Calculated properties

crystal  case  theory  remark  result
O-site vacancy near the SiO$_2$ (nitrided)/SiC (4H, polar faces) interface  Si-face 4H-SiC(0001) with nitrided SiO$_2$, site bonded to 2 Si in the amorphous SiO$_2$, 0.9 Å from interface 1  TASK  one site in one model; shallow levels aren't counted  stable charge across the gap of 4H-SiC 0.00 e
gas-phase reaction SnHBr$_2$⁻ → SnHBr⁻ + Br  -  ωB97M-V//ωB97X-D3(BJ)  not checked against measurements  dissociation energy at 0 K 3.68 eV
bare Co(0001)  ordered monolayer of the thiol C12H23F3S (R-SH → RS* + ½ H2, R = 12,12,12-trifluorododecyl), 3.81 molecules per nm², 1 per cell  BEEF-vdW on rev-vdW-DF2 geometries  this kind of calculation missed its lab check; such changes were mostly too negative  change in work function on coating -0.88 eV
bare Mo(110) surface  inhibitor layer of chlorotrimethylsilane (bound by SiMe3Cl → SiC3H9* + Cl*), cell footprint 1.54 nm²  RPBE//r²SCAN+rVV10  r2SCAN+rVV10 missed its lab check on layers' densities and losses; its electronic state is in doubt  reaction energy per added molecule (from 0 to 0.7 per nm²) -0.72 eV; reaction energy per added molecule (from 0.7 to 1.3 per nm²) -0.95 eV; reaction energy per added molecule (from 1.3 to 2 per nm²) -0.36 eV; reaction energy per added molecule (from 2 to 2.6 per nm²) 1.57 eV
the reaction MoOCl4* + SiH3* → MoOCl3* + SiH3Cl* on Mo/Si-terminated tetragonal MoSi2(110)  -  harmonic transition-state theory on RPBE//rev-vdW-DF2  the barrier may be too low, as DFT didn't follow the whole path  log10 of the forward rate constant in s⁻¹ (200 °C, per site at unit coverages) 9.1; log10 of the forward rate constant in s⁻¹ (300 °C, per site at unit coverages) 9.7; log10 of the forward rate constant in s⁻¹ (400 °C, per site at unit coverages) 10.2; log10 of the backward rate constant in s⁻¹ (300 °C, per site at unit coverages) 5.2
N adatom on H-terminated Ge(100)(2×1), both atoms of each dimer bearing one H  θ = 0.78 nm⁻²  r²SCAN+rVV10  at best metastable, as a reacted form is lower in r2SCAN+rVV10; a bond of the surface opens  deformation energy of the surface 1.09 eV; interaction energy of the deformed adsorbate and surface -4.35 eV; nonlocal dispersion term of the adsorption energy -0.07 eV; zero-point energy change on adsorption 0.07 eV; highest harmonic wavenumber of the adsorbate 834 cm-1
lone Mo adatom on 3% biaxially compressed Cu(110)  -  transition-state theory on r²SCAN+rVV10  not checked against measurements; the adatom is metastable, as it's lower once it enters or rearranges the surface; the adatom is partly embedded, or the surface buckles under it; the prefactor is assumed, and may be tenfold off  rate per path of hopping in the easiest direction (25 °C) 1.9e+10 s⁻¹; rate per path of hopping in the easiest direction (100 °C) 6.3e+10 s⁻¹; rate per path of hopping in the easiest direction (250 °C) 2.5e+11 s⁻¹
GaP (gallium(III) phosphide)  phosphorus-site nitrogen (N$_{P}$), q = 0, point group T$_d$  HSE06 at r²SCAN's lattice  -  mean distance from N to 4 Ga neighbours (for the defect's N, 64-site cell, one k-point) 2.061 Å
Ga-substituted wurtzite Al$_{0.83}$Sc$_{0.17}$N (33.3% cation-site substitution)  zero stress, one Al$_{24}$Ga$_{16}$Sc$_8$N$_{48}$ special quasirandom structure (SQS)  r²SCAN+rVV10  -  volume per cation site 22.55 Å³; c/a ratio 1.592; mean internal parameter u 0.3833
AlN (aluminum nitride)  aluminum-site tantalum (Ta$_{Al}$), lowest-energy structure taken separately for each charge  r²SCAN  not checked against measurements  relaxation volume (charge +2, Fermi level at the valence band top) 6.7 Å³; relaxation volume (charge +2, Fermi level at the conduction band bottom) 20.2 Å³; slope of the formation energy with tensile biaxial strain in the (001) plane (charge +2, Fermi level at the valence band top) 17 meV/%; slope of the formation energy with tensile strain under uniaxial stress along [100] (charge +2, Fermi level at the valence band top) 6 meV/%
CO$_2$ on trimethylsilylated α-cristobalite SiO$_2$(101) (2.4 OSiMe3 and 2.4 OH per nm²)  coverage 0.61 per nm², reacted: C2H3O2 (with CH3 from the surface, on Si)  r²SCAN+rVV10  not checked against measurements; one of several forms of this termination; other products may be lower  reactive adsorption energy from the gas (negative if exothermic) -1.12 eV
neutral Y atom interacting with a neutral Mo atom in vacuum  lowest-lying state found, measured from the free-atom dissociation limit  scalar-relativistic LDA  not checked against measurements  interaction energy (0.3 Å apart) 9959.7 eV; interaction energy (0.35 Å apart) 6701.1 eV; interaction energy (0.4 Å apart) 4759.0 eV; interaction energy (0.45 Å apart) 3378.1 eV; interaction energy (0.5 Å apart) 2411.9 eV; interaction energy (0.6 Å apart) 1332.8 eV
amorphous indium gallium zinc oxide with an atomic ratio of In:Ga:Zn = 1:3:6  O atom (bonded to 4 Zn; 3.01 Å from the defect) at an O vacancy holding one H (charge -1; as H on metal; the missing O was bonded to 1 In, 1 Ga and 2 Zn; nearest metals Ga at 1.9 Å, Zn at 2.0 Å, Zn at 2.3 Å, In at 2.9 Å and Zn at 3.5 Å)  HSE06 on r²SCAN geometries  such values missed their lab check; a learned potential made the glass; it may ionize in a larger cell; metals trap two of the electrons, and in HSE06 such forms are almost never as stable as charge +1  quadrupole coupling C_Q of ¹⁷O 1.08 MHz
bare TiN(100) versus amorphous SiO2 with 4.1 OH per nm²  initial uptake of (1-ethyl-1,4-cyclohexadiene)(ethylbenzene)ruthenium after the inhibitor acetic acid (100 Pa; a full layer wherever it stays), precursor at 10 Pa  transition-state theory on r²SCAN+rVV10 (no better than guessing on published processes)  this method missed its lab check on sticking probabilities; first steps on ideal surfaces, not a film's selectivity; one patch of a glass that a learned potential made; the reference surface relaxed to a lower form; the slab has a lower form; this approach missed its lab check on selectivity; uptake on SiO2 is rough; uptake on TiN(100) may be too low  log10 of the uptake rate on TiN(100) over that on SiO2 (150 °C) -29.5; log10 of the uptake rate on TiN(100) over that on SiO2 (250 °C) -24.7
[Au(OH)$_2$]− in water  linear geom., spin mult. 1  ωB97M-V/SMD//B3LYP-D4 with no outer waters  -  HOMO energy -9.038 eV; LUMO energy (may be a diffuse state) 1.169 eV; continuum solvation energy -281.1 kJ/mol; dipole moment (about the center of mass) 2.64 D
(CH$_3$)$_3$CN adlayer on the Al-terminated Al$_3$Ta(110) surface  1.4 nm² of surface per periodic cell  optB88-vdW//rev-vdW-DF2  not checked against measurements  mean formation energy per adsorbate (0.7 per nm², against CH4(g), NH3(g) and H2(g)) 1.38 eV; mean formation energy per adsorbate (1.4 per nm², against CH4(g), NH3(g) and H2(g)) 1.34 eV; mean formation energy per adsorbate (2.2 per nm², against CH4(g), NH3(g) and H2(g)) 1.49 eV; mean formation energy per adsorbate (2.9 per nm², against CH4(g), NH3(g) and H2(g)) 1.57 eV; mean formation energy per adsorbate (3.6 per nm², against CH4(g), NH3(g) and H2(g)) 1.82 eV; mean formation energy per adsorbate (4.3 per nm², against CH4(g), NH3(g) and H2(g)) 2.08 eV